r2SCAN predicts that Ni on B's site in cubic BAs (space group F-43m) (charge +1) (remark: rough, as its electronic state depends on the k-points) has a distance from Ni to As (the 2 nearest As) of 2.18 Å, a stretching force constant between Ni and As (the 2 nearest As) of 11.9 eV/Å², a distance from Ni to As (the 3rd to 4th nearest As) of 2.24 Å and a stretching force constant between Ni and As (the 3rd to 4th nearest As) of 8.4 eV/Å².